Q: What does PET-OMat-S (machine-learned potential) give for hexagonal LaCl3 (P63/m) (-1.5% biaxial strain in the (0001) plane)?
A: The volume is 26.8 Å³/atom.